Calculated properties

When a regular aluminum–oxygen bond near the interface of amorphous Al2O3 on monolayer MoS2 (2.1 Å into the amorphous Al2O3 from interface 1, total charge 0, reaction: among the atoms of Al-O + HF, a step that breaks Al-O, Al-O, Al-O and O-H and forms Al-O, Al-O and O-H) is calculated with HSE06+D3(BJ) (remark: one path at one site in one model; may include a change elsewhere in the stack; not checked against measurements), the EIS relative to neutral site + HF(g) is 0.01 eV and the final-state energy relative to the isolated neutral site and gas-phase HF is -0.33 eV.